Computed values

gas-phase dissociative electron attachment e⁻ + Al(NMe2) → Al⁻ + NMe2 | CCSD(T)//ωB97X-D3(BJ) (remark: not checked against measurements) | minimum energy thermochemically required for the reaction at 0 K 3.37 eV
gas-phase dissociative ionization e⁻ + Zn(SiMe3) → Zn⁺ + SiMe3 + 2 e⁻ | ωB97M-V//ωB97X-D3(BJ) (remark: not checked against measurements) | minimum energy thermochemically required for the reaction at 0 K 10.03 eV
the gas-phase dissociative ionization e⁻ + Ru(CO)4(NCMe) → Ru(CO)4 + MeCN⁺ + 2 e⁻, NCMe: acetonitrile | r2SCAN-D4//ωB97X-D3(BJ) (remark: not checked against measurements) | minimum energy thermochemically required for the reaction at 0 K 12.62 eV
gas-phase dissociative electron attachment e⁻ + GeMe3(OH) → GeMe2(OH) + CH3⁻ | PBE0-D3(BJ)//ωB97X-D3(BJ) (remark: not checked against measurements) | minimum energy thermochemically required for the reaction at 0 K 3.38 eV
gas-phase dissociative electron attachment e⁻ + BCl2(NEtMe) → BCl(NEtMe)⁻ + Cl | PBE0-D3(BJ)//ωB97X-D3(BJ) (remark: not checked against measurements) | minimum energy thermochemically required for the reaction at 0 K 4.69 eV
gas-phase dissociative ionization e⁻ + Mo(allyl)(CO)2 → Mo(CO)2 + allyl⁺ + 2 e⁻ | r2SCAN-D4//ωB97X-D3(BJ) (remark: not checked against measurements; a ground state's spin is unsure) | minimum energy thermochemically required for the reaction at 0 K 11.11 eV
gas-phase dissociative electron attachment e⁻ + TaO(OMe)3 → TaO(OMe)2⁻ + OCH3 | ωB97M-V//ωB97X-D3(BJ) (remark: not checked against measurements) | minimum energy thermochemically required for the reaction at 0 K 3.90 eV
the gas-phase ion-pair formation e⁻ + Cp → C5H4⁺ (SMILES [C]1C=CC=C1) + H⁻ + e⁻, parent molecule: cyclopentadienyl radical | r2SCAN-D4//ωB97X-D3(BJ) (remark: not checked against measurements) | minimum energy thermochemically required for the reaction at 0 K 12.40 eV
the gas-phase ion-pair formation e⁻ + SiMe → Si⁺ + CH3⁻ + e⁻ | ωB97M-V//ωB97X-D3(BJ) (remark: not checked against measurements) | minimum energy thermochemically required for the reaction at 0 K 10.87 eV
gas-phase dissociative ionization e⁻ + TiCl3(OEt) → TiCl2(OEt)⁺ + Cl + 2 e⁻ | B2GP-PLYP-D3(BJ)//ωB97X-D3(BJ) (remark: not checked against measurements) | minimum energy thermochemically required for the reaction at 0 K 11.98 eV
gas-phase dissociative ionization e⁻ + MeOCH2CH2OMe → CH3OCHCH2OCH3 + H⁺ + 2 e⁻, parent molecule: 1,2-dimethoxyethane | CCSD(T)//ωB97X-D3(BJ) | minimum energy thermochemically required for the reaction at 0 K 17.62 eV
gas-phase ion-pair formation e⁻ + RuEt → Ru⁻ + C2H5⁺ + e⁻ | CCSD(T)//ωB97X-D3(BJ) (remark: not checked against measurements; a species has a lower, rearranged form; an atom's spin-orbit lowering may be too small) | minimum energy thermochemically required for the reaction at 0 K 9.17 eV